## Al adatom on bare TiN(100)
r2SCAN+rVV10 results
remark: this method missed its lab check on barriers
ΔE_hop, easy direction: 0.675 eV

## single Ru adatom on the Cu(100) surface alloy with 25 at.% Cr in the outermost layer
r2SCAN+rVV10 results
remark: not checked against measurements; functionals disagree on its spin; the added element's arrangement is assumed
ΔE_hop, easy direction: 0.674 eV
E_exch, barrier for swapping with a top-layer atom: 0.723 eV

## a single Co adatom on Ru(0001) with Sn in a quarter of its top layer
DFT (PBEsol) results
remark: not checked against measurements; the added element's arrangement is assumed
ΔE_hop, easy direction: 0.861 eV

## a single Cu adatom on Al(100)
DFT (PBEsol) results
remark: the same calculation in r2SCAN+rVV10 missed its lab check on barriers
ΔE_hop, easy direction: 1.128 eV
E_exch, barrier for swapping with a top-layer atom: 0.339 eV